Simulation summary

Q: What does DFT-r2SCAN give for barium molybdenum oxide (BaMo3O10) in P2_1/c?
A: The self-trapped hole level depth is 2.01 eV, the energy gain upon hole self-trapping is 0.75 eV and the depth of the small hole polaron state localised on oxygen is 2.01 eV.

Q: What does DFT-r2SCAN give for Ca10Al3Ti4Ta3Si10O50 in P-1?
A: The self-trapped hole level depth is 2.84 eV and the energy gain upon hole self-trapping is 1.18 eV.

Q: What does r2SCAN+rVV10 give for Na7Mg8CdOF23 in Pm?
A: The self-trapped hole level depth is 3.34 eV and the energy gain upon hole self-trapping is 1.64 eV.

Q: What does DFT-r2SCAN give for NaBaB5O9 in P2_1/c?
A: The self-trapped hole level depth is 2.58 eV and the energy gain upon hole self-trapping is 1.24 eV.

Task: estimate the DFT-r2SCAN result for sodium silver aluminum fluoride (NaAgAl2F8) in P2_1/m.
Answer: self-trapped hole level depth 3.52 eV and energy gain upon hole self-trapping 1.65 eV

Task: estimate the r2SCAN+rVV10 result for InAsS4 in I-4.
Answer: self-trapped hole level depth 0.52 eV and energy gain upon hole self-trapping 0.03 eV

Q: What does DFT-r2SCAN give for NaAgGeF6 in Pnn2?
A: The self-trapped hole level depth is 3.45 eV and the energy gain upon hole self-trapping is 1.66 eV.

Q: What does DFT-r2SCAN give for RbNaGe2O5 in P2_1?
A: The self-trapped hole level depth is 2.61 eV and the energy gain upon hole self-trapping is 1.21 eV.